Calculated properties

Crystal & Symmetry & System & Functional & Remark & Result \\
\hline
transition state of the gas-phase protolysis Si(CH3)3(N(CH3)2) + CH3C(O)OH → Si(CH3)2(N(CH3)2)(OC(CH3)(O)) + CH4 & - & on the S = 0 spin surface & ωB97X-D3(BJ) & - & abs(ν_imag) 1149 cm^-1; total Hirshfeld charge of the reactant 1 fragment 0.11 e \\
C & Fd-3m & O on C's site next to a vacancy of C, charge +1, spin 1/2, about Cs symmetry, nucleus: C with 4 C at 1.54 to 1.56 Å, 4.4 Å from the atom with the most spin & HSE & may be spin-contaminated & carbon-13 contact hyperfine coupling -20.2 MHz; dipolar ¹³C hyperfine coupling constant T (A∥ = a_iso + 2T) -3.45 MHz; Voronoi spin population of the atom -0.028 electrons; spin-up minus spin-down s occupation in the atom's PAW sphere -0.003 electrons; site-projected net spin of p character (PAW sphere) -0.018 electrons \\
gaseous SbH(tBu)2⁻ & - & doublet, anion of: bis(tert-butyl)hydridoantimony & ωB97X-D3(BJ) & the ion is at best metastable & distance between the central Sb atom and a coordinating H atom 1.749 Å; distance between the central Sb atom and a coordinating C atom 2.322 Å; ∠C–Sb–C 137 deg; C–Sb–H angle 82 deg \\
ZrSSe/ZrS₂ heterobilayer (ZrSSe on top, ordered S-Zr-Se from the bottom) at the midpoint between the AbC AcB and AbC BaC stackings & - & stacking listed bottom to top, anions in uppercase, layers strained to a common in-plane lattice constant & LDA & not checked against measurements & energy measured from that of the AbC AcB stacking sequence 9.18 meV per unit cell; interlayer distance between facing atomic planes 2.934 Å; ΔV (top vacuum − bottom vacuum) -38.4 mV \\
amorphous In-Ga-Zn-O (In:Ga:Zn = 2:1:2) & - & Zn atom (bonded to 4 O at 1.91 to 2.02 Å) (the 3rd highest in coupling of 3 such), defect-free, melt-quenched sample 6 & HSE06 on r2SCAN geometries & such values missed their lab check; a learned potential made the glass & electric quadrupole interaction constant C_Q(⁶⁷Zn) -19.7 MHz \\
clean β-Ga₂O₃(010) surface & - & Si atom (in Cl4Si2; bonded to 2 Cl and Si, and to O of the surface; Si-Cl 2.04 Å, Si-Si 2.36 Å, Si-surface O 1.60 Å) of reacted Si2Cl6 (split into Cl4Si2 (on O) and 2 × Cl (on Ga)), surface coverage 0.73 nm⁻² & PBEsol ΔSCF on r2SCAN+rVV10 geometries & not checked against measurements; the surface is metastable, as it has a lower form; other products may be lower & Si 2p3/2 XPS chemical shift referenced to the Si atom bonded to Si and 3 Cl in the free Si₂Cl₆ molecule -1.67 eV \\
hydroxylated m-HfO₂(-111) surface (OH coverage: 2.3 nm⁻² terminal, 2.3 nm⁻² bridging) & - & band of the Hf-O stretch of OH bonded to Hf (3 modes per cell), in-plane cell area of 1.3 nm² & r2SCAN+rVV10 & such values missed their lab check in r2SCAN+rVV10 & intensity-weighted band centre (harmonic) 542 cm^-1 \\
In-Zn-O in the amorphous phase (In:Zn at. ratio 1:3) & - & Zn atom (bonded to 4 O at 1.93 to 2.02 Å), defect-free, melt-quenched sample 5 & r²SCAN & such values missed their lab check; a learned potential made the glass & electric quadrupole interaction constant C_Q(⁶⁷Zn) 29.3 MHz; quadrupole asymmetry parameter η 0.19 \\
amorphous In-Ga oxide (In:Ga = 1:1) & - & In atom (bonded to 6 O; 3.67 Å from the defect) at an O vacancy (charge +2; the missing O was bonded to 4 In; nearest metals In at 2.1 Å, In at 2.2 Å, In at 2.2 Å, In at 2.2 Å and Ga at 3.4 Å) & LAK on r2SCAN geometries & such values missed their lab check, which had only other elements; a learned potential made the glass & ¹¹⁵In NMR quadrupolar coupling parameter C_Q 199 MHz \\
hexagonal lanthanum oxide & - & substitutional B on the La site (BLa) & r²SCAN & this charge state isn't settled & B–O nearest-neighbour bond length for charge -1 1.39 Å; distance of the B atom from the lattice site, charge -1 1.31 Å; B–O nearest-neighbour bond length for charge -4 1.33 Å; distance of the B atom from the lattice site, charge -4 1.67 Å \\
cobalt (Co) & #225 & interstitial O paired with Cu substituting for Co, supercell of 108 sites, pair distance 3.05 Å, 3 shared host neighbours, O with 6 neighbouring Co & r²SCAN & - & shortest oxygen-cobalt distance 1.92 Å \\
theta-alumina & - & interstitial H paired with interstitial H (Hᵢ–Hᵢ), charge +1, spin 1/2, about C1 symmetry, nucleus: Al with 6 O at 1.85 to 2.01 Å, 3.99 Å from the atom with the most spin & DD-PBE0 on HSE06 geometries & this charge is never the stable one; the isotropic part lacks core polarization & isotropic hyperfine parameter a for ²⁷Al 16.3 MHz; ²⁷Al dipolar hyperfine coupling b (A∥ = a_iso + 2b) 1.35 MHz \\